| formula | functional | minimum adsorbate–surface W–Si distance [Å] | shortest W(adsorbate)–W(surface) bond length [Å] | minimum adsorbate–surface N–Si distance [Å] | internal C-C bond length of the adsorbate [Å] | longest W-N bond length in the adsorbate [Å] | longest C-N bond length in the adsorbate [Å] |
|---|---|---|---|---|---|---|---|
| W((CH3)3CN)(N(CH3)2)2 adsorbed on Si-terminated tetragonal WSi2(112) | rev-vdW-DF2 | 2.50 | 3.29 | 1.83 | 1.54 | 2.36 | 1.48 |